DFT results

compound, symmetry, theory, average interband dielectric loss factor ε″ over the 800–2500 nm band
Ta3Si, I-4, r2SCAN, 45